Computed values

rev-vdW-DF2//r²SCAN+rVV10 gives the reaction AlCl3(g) → AlCl2* + Cl* (dissociative adsorption; AlCl2 goes to the C atom and Cl to the Si atom) at two bonded surface atoms (bare Si and bare C) on 4H-SiC(11-20) with all other surface sites terminated by H (1.07 nm² cell) (remark: not checked against measurements) a ΔE_rxn (separated reactants → product) of -2.83 eV. RPBE//rev-vdW-DF2 gives the reaction Hf(cyclo[C(CH2)CHCHCHCH])(CH3O)(MeCp)(CH3)* → Hf(CH3O)(MeCp)(CH3)* + cyclo[C(CH2)CHCHCHCH]* on Hf/N-terminated HfN(100) (remark: this method puts whole depositions too far uphill; an adsorbate's ring lies on the surface, and has nearly left its metal) a reaction energy with each species adsorbed separately of -0.58 eV. rev-vdW-DF2 gives the reaction CH2CHCH2* → CH2CHCH* + H* on Co/Si-terminated CoSi2(110) (remark: not checked against measurements) a reaction energy with each species adsorbed separately of -0.18 eV. RPBE//rev-vdW-DF2 predicts that the loss of one H atom from adsorbed NH3 to the Ru(0001) surface, leaving NH2* and H*, at a CH2CHCH2 precoverage of 2.9 per nm² (1.02 nm² cell) (remark: not checked against measurements) has a reaction energy with each species adsorbed separately of -0.15 eV. rev-vdW-DF2 gives the reaction Ir(MeCp)(cod)* → Ir(cyclo[C(CH2)CHCHCHCH])(cod)* + H* on Ir(100) (cod: 1,5-cyclooctadiene) (remark: this method puts whole depositions too far uphill; an adsorbate's ring lies on the surface, and has nearly left its metal) a reaction energy with each species adsorbed separately of -3.54 eV. optB88-vdW//rev-vdW-DF2 predicts that formation of cyclo[CCH(O)CH2CH2CCHCHCH2]* and H* from cyclo[CCH(O)CH2CH2CCHCH2CH2]* on the Rh(100) facet (remark: not checked against measurements) has a reaction energy with each species adsorbed separately of -0.49 eV. RPBE//rev-vdW-DF2 predicts that the AlH3Cl* + Cu* → AlH2Cl* + CuH* step on Al/Cu-terminated θ-phase CuAl2(101) (remark: this method puts whole depositions too far uphill) has a reaction energy with each species adsorbed separately of -0.31 eV. r²SCAN+rVV10//rev-vdW-DF2 predicts that *Al(CH3)2Cl2 + *RuCl(CO)3 → *Ru(CH3)Cl(CO)3 + *Al(CH3)Cl2 on the mixed Al/Ru-terminated RuAl(110) surface (remark: this method puts whole depositions too far uphill; a bond is so stretched that an adsorbate may be little more than its pieces; the slab's lower magnetic state isn't used) has a reaction energy with each species adsorbed separately of -0.47 eV. HSE06-D3(BJ)//r²SCAN+rVV10 with a CCSD(T) cluster correction predicts that the reaction O-H* + O-BF2* → (O)2BF* + HF (later ligand exchange; following O-H* + BF3 → O-BF2* + HF; the grafted B is bonded to one O and one OH of the surface) on amorphous SiO2 with a surface OH density of 4.1 nm⁻² (1.45 nm² cell) (remark: not checked against measurements; one patch of a glass that a learned potential made) has a reaction energy to the separated products of 0.76 eV, a ΔE to the adsorbed products (before desorption) of 0.49 eV and a desorption energy of the gaseous byproduct of 0.26 eV.